First-principles data

r²SCAN on rescaled PBEsol geometries gives a free-standing 0.61 nm diameter [110] nanowire of Ni (nickel) in Fm-3m, no. 225 (7-atom repeat unit) a largest local magnetic moment on any atom of 0.90 μB, a minimum local magnetic moment (negative if antiparallel to the largest) of 0.83 μB and a signed sum of atomic magnetic moments in the 7-atom cell of 6.13 μB. RPBE on rescaled r²SCAN geometries predicts that a free-standing 0.72 nm thick (100) film of Nb3Al (triniobium aluminide) in Pm-3n, no. 223 (5-layer slab, Al/Nb-terminated on both sides) (remark: functionals differ widely on its moments) has a largest local magnetic moment on any atom of 0.00 μB. DFT (PBEsol) predicts that cleavage through a sheet of La on Co sites in the (0001) plane of Co (cobalt) in P6_3/mmc, no. 194 (1 La per 4 primitive in-plane unit cells (planar density 4.78 × 10¹⁴ cm⁻²), electrically neutral cell, fracture plane between layers initially 1.98 Å apart) has a largest magnetic moment on any atom after rigid separation by 2.2 Å of 1.82 μB and a largest site magnetic moment with the two halves moved rigidly far apart of 1.82 μB. r2SCAN meta-GGA predicts that cleavage on the (0001) plane of Ti5Si3 (pentatitanium trisilicide) in P6_3/mcm, no. 193 (Mn5Si3-type structure, cut between atomic planes 1.28 Å apart, with Ti outermost on one side and Ti and Si on the other) (remark: r2SCAN probably overstates the clean faces' magnetism) has a largest magnetic moment on any atom after rigid separation by 1.9 Å of 1.05 μB, a largest magnetic moment on any atom after rigid separation by 2.6 Å of 1.09 μB, a largest magnetic moment on any atom after rigid separation by 3.6 Å of 1.12 μB and a largest site magnetic moment with the two halves moved rigidly far apart of 1.16 μB. r2SCAN meta-GGA predicts that a free-standing 0.93 nm thick (0001) film of Ti (titanium) in P6_3/mmc, no. 194 (thickness of 4 atomic planes) (remark: the relaxation wasn't fully converged; magnetic here, unlike the bulk, perhaps spuriously; functionals differ widely on its moments) has a largest local magnetic moment on any atom of 0.92 μB, a minimum local magnetic moment (negative if antiparallel to the largest) of -0.20 μB and a signed sum of atomic magnetic moments in the 4-atom cell of 1.44 μB. RPBE on rescaled r²SCAN geometries predicts that a free-standing 0.99 nm diameter [110] nanowire of intermetallic Os2Al3 in I4/mmm, no. 139 (Al15Os10 per period, 25 atoms in total) (remark: partly reconstructed from the ideal cut; functionals differ widely on its moments) has a largest local magnetic moment on any atom of 0.00 μB. r2SCAN meta-GGA predicts that a free-standing 0.46 nm diameter [100] nanowire of W2N in I41/amd (6 atoms per repeat, as W4N2) (remark: magnetic here, unlike the bulk, perhaps spuriously; another spin state competes) has a largest local magnetic moment on any atom of 0.05 μB, a minimum local magnetic moment (negative if antiparallel to the largest) of 0.00 μB and a signed sum of atomic magnetic moments in the 6-atom cell of 0.12 μB. RPBE on rescaled r²SCAN geometries gives a free-standing 0.61 nm diameter [111] nanowire of HfN (hafnium nitride) in Fm-3m, no. 225 (Hf10N10 per period, 20 atoms in total) (remark: partly reconstructed from the ideal cut; another spin state competes) a largest local magnetic moment on any atom of 0.17 μB, a minimum local magnetic moment (negative if antiparallel to the largest) of -0.05 μB and a signed sum of atomic magnetic moments in the 20-atom cell of 0.81 μB. RPBE on rescaled r²SCAN geometries predicts that a free-standing 1.81 nm thick (112) film of NbAs in I41md (16 atomic layers, unlike faces with the top one Nb-terminated) (remark: functionals differ widely on its moments) has a largest local magnetic moment on any atom of 0.71 μB, a minimum local magnetic moment (negative if antiparallel to the largest) of -0.02 μB and a signed sum of atomic magnetic moments in the 32-atom cell of 1.42 μB.